* B for Si in plane 3 (site 1, with 4 Si as neighbours) at a contact of amorphous Ti0.33Si0.67 on Si, sample 4: HSE06 + spin-orbit coupling segregation energy relative to the bulk -0.624 eV, electron injection barrier shift 0.791 eV
* a-Ni0.50Si0.50/Si interface model 4 with Se_Si in plane 2 (site 2, 4 Si in the first shell): r2SCAN (our DFT code, on VASP's structure) segregation energy relative to the bulk -1.48 eV, electron injection barrier shift -0.553 eV
* Se substituting for Si in plane 5 (site 8, 4 Si neighbors) at the a-Ti0.50Si0.50/Si interface, wide sample 1: r2SCAN (VASP, relaxed) segregation energy relative to the bulk -0.193 eV, electron injection barrier shift -0.314 eV, volume increase due to the dopant 1.81 Å^3
* Ga for Si in the film (site 1, with 2 Ti and 4 Si as neighbours) at a contact of amorphous Ti0.50Si0.50 on Si, sample 6: PET-MAD (a learned potential, unrelaxed) segregation energy relative to the bulk -0.171 eV
* P for Ge in the film (site 3, with 4 Ti, 2 Ge and 1 Si as neighbours) at a contact of amorphous Ti0.50(Si,Ge)0.50 on Si0.5Ge0.5, sample 4: r2SCAN (our DFT code, unrelaxed) segregation energy relative to the bulk -1.14 eV, electron injection barrier shift -0.0361 eV
* C for Si in the film (site 1, with 6 Ti and 2 Si as neighbours) at a contact of amorphous Ti0.50Si0.50 on Si, sample 11: HSE06 + spin-orbit coupling segregation energy relative to the bulk 0.457 eV, electron injection barrier shift -0.0188 eV
* Sb substituting for Ge in atomic layer 1 of the interface between amorphous Ti0.50Ge0.50 and Ge (site 3, coordinated by 2 Ti and 3 Ge, sample 1): PET-MAD (a learned potential, unrelaxed) segregation energy relative to the bulk -0.742 eV
* substitutional Ga on Si site 1 (1 Ge and 3 Si neighbors) in layer 4 of the a-Ti0.33(Si,Ge)0.67/Si0.5Ge0.5 interface (sample 2): PET-MAD (a learned potential, unrelaxed) segregation energy relative to the bulk 0.136 eV
* substitutional B on Si site 1 (1 Ge and 3 Si neighbors) in layer 1 of the a-Ti0.33(Si,Ge)0.67/Si0.5Ge0.5 interface (sample 3): r2SCAN (VASP, relaxed) segregation energy relative to the bulk -0.119 eV, electron injection barrier shift 0.389 eV, volume increase due to the dopant -8.46 Å^3
* Se for Ge in the film (site 3, with 2 Ti, 2 Ge and 1 Si as neighbours) at a contact of amorphous Ti0.50(Si,Ge)0.50 on Si0.5Ge0.5, sample 23: PET-MAD (a learned potential, unrelaxed) segregation energy relative to the bulk -1.78 eV
* a-Pt0.50Si0.50/Si interface model 1 with Al_Si in plane 1 (site 1, 4 Si in the first shell): r2SCAN (VASP, relaxed, k points: 4, spin orbit: False) segregation energy relative to the bulk -0.555 eV, electron injection barrier shift 0.0798 eV, volume increase due to the dopant 3.27 Å^3
* As for Ge in the film (site 12, with 7 Ti as neighbours) at a contact of amorphous Ti0.50Ge0.50 on Ge, sample 2: HSE06 + spin-orbit coupling segregation energy relative to the bulk -1.63 eV, electron injection barrier shift 0.0141 eV
* As substituting for Si in atomic layer 1 of the interface between amorphous Co0.50Si0.50 and Si (site 1, coordinated by 1 Co and 3 Si, sample 2): HSE06 + spin-orbit coupling segregation energy relative to the bulk -0.986 eV, electron injection barrier shift -0.264 eV
* a-Ti0.50Si0.50/Si interface model 15 with Sb_Si in plane 2 (site 1, 4 Si in the first shell): PET-MAD (a learned potential, unrelaxed) segregation energy relative to the bulk 0.216 eV
* a-Ti0.50(Si,Ge)0.50/Si0.5Ge0.5 (wide contact sample 3, dopant: S on Ge, plane 5, site 8, NN: 1 Ge, 3 Si): PET-MAD (a learned potential, unrelaxed) segregation energy relative to the bulk -0.229 eV
* substitutional Sb on Si site 4 (3 Ti, 1 Ge and 2 Si neighbors) in plane 1 of the amorphous Ti0.50(Si,Ge)0.50/Si0.5Ge0.5 interface (sample 21): r2SCAN (VASP, relaxed, spin orbit: False) segregation energy relative to the bulk -1.35 eV, electron injection barrier shift -0.00716 eV, volume increase due to the dopant 19.3 Å^3
* substitutional In on Ge site 7 (7 Ti and 1 Ge neighbors) in the film of the amorphous Ti0.50Ge0.50/Ge contact (sample 1): r2SCAN (VASP, relaxed) segregation energy relative to the bulk 0.154 eV, electron injection barrier shift 0.0173 eV, volume increase due to the dopant 9.72 Å^3
* a-Ti0.33Si0.67/Si interface model 1 with P_Si in plane 5 (site 1, 4 Si in the first shell): HSE06 + spin-orbit coupling segregation energy relative to the bulk -0.517 eV, electron injection barrier shift -1.15 eV
* S substituting for Si in plane 4 (site 8, 4 Si neighbors) at the a-Ti0.50Si0.50/Si interface, wide sample 7: PET-MAD (a learned potential, unrelaxed) segregation energy relative to the bulk -0.135 eV
* As for Si in plane 3 (site 2, with 2 Ge and 2 Si as neighbours) at a contact of amorphous Ti0.50(Si,Ge)0.50 on Si0.5Ge0.5, sample 12: r2SCAN (VASP, relaxed) segregation energy relative to the bulk -0.645 eV, electron injection barrier shift -0.831 eV, volume increase due to the dopant 3.01 Å^3
* a-Mo0.33Si0.67/Si interface model 3 with Al_Si in plane 4 (site 1, 4 Si in the first shell): r2SCAN (VASP, relaxed, force limit: 0.01) segregation energy relative to the bulk 0.0484 eV, electron injection barrier shift 0.452 eV, volume increase due to the dopant -1.51 Å^3
* C_Si in the film at the a-Ti0.50(Si,Ge)0.50/Si0.5Ge0.5 interface (sample 12, site 6, neighbors: 4 Ti, 1 Ge, 1 Si): HSE06 + spin-orbit coupling segregation energy relative to the bulk -0.703 eV, electron injection barrier shift -0.0659 eV
* As substituting for Si in plane 5 (site 3, 4 Si neighbors) at the a-Ti0.50Si0.50/Si interface, wide sample 2: r2SCAN (VASP, relaxed) segregation energy relative to the bulk -0.141 eV, electron injection barrier shift -0.297 eV, volume increase due to the dopant -1.26 Å^3
* substitutional Sn on Si site 1 (1 Ti and 3 Si neighbors) in the film of the amorphous Ti0.50Si0.50/Si contact (sample 10): PET-MAD (a learned potential, unrelaxed) segregation energy relative to the bulk -0.228 eV